Computed values

PdAlSb in F-43m
functional: r2SCAN meta-GGA
average volume per atom: 20.0 A^3/atom

InSb3STe2Se3 in Cm
functional: r2SCAN+D3(BJ)
mean interatomic distance between tellurium and its 3 nearest neighbouring atoms: 2.935 Å
mean interatomic distance between selenium and its 3 nearest neighbouring atoms: 2.807 Å

ordered Mg0.5Hg0.5S0.25Se0.75 in P3m1, -3% biaxial strain in the (10-10) plane
functional: HISS
theoretical bandgap energy: 1.28 eV

ScBiAs2O8 in Pnc2
functional: DFT (PBEsol)
direction-averaged hole mass m_h (harmonic mean): 0.932 m0
arithmetic mean of the Voigt and Reuss shear moduli: 49.28 GPa
Young's modulus (Voigt–Reuss–Hill average): 132.1 GPa
max. Γ phonon freq. (computed cell): 813.0 cm^-1
BiAsO4–ScAsO4 mixing energy (Pbcn endmembers as reference): 26.15 meV/atom
Hill-averaged Poisson ratio: 0.340

Ir6Zn3Al2Ga in Immm, +3.6% shear strain between [001] and [010]
functional: r2SCAN meta-GGA
remark: without LO-TO splitting
highest optical phonon frequency at Γ: 352 cm^-1

ruthenium monosilicide in P4/nmm
functional: MS2
electronic density of states near the Fermi level (within about 0.2 eV): 0.460 states/eV per atom
avg. Fermi velocity v_F: 3.775 10⁵ m/s

YAgAl in P-6m2
functional: r2SCAN meta-GGA
unit-cell parameter a: 4.618 Å
c: 7.014 Å
calculated density: 5.736 g/cm3
mean nearest-neighbour (NN) spacing: 2.828 Å

BaAu2GeTe4 in I222
functional: HSE06 hybrid DFT
bulk modulus: 22 GPa

Ag3Al2GaO6 in C2/m
functional: r2SCAN+D3(BJ)
average volume per atom: 11.2 A^3/atom

In4N3As in P3m1, -3.6% uniaxial strain along [0001], other dimensions held
functional: HISS
theoretical bandgap energy: 0.00 eV

YGaAlAs3 in C2221, on the lattice of InGaAlAs3
functional: HSE06 hybrid DFT
theoretical minimum direct energy gap: 1.870 eV

iron thiochromite in C2/m, at 3 GPa
functional: DFT-LDA
electronic density of states near the Fermi level (within about 0.2 eV): 0.600 states/eV per atom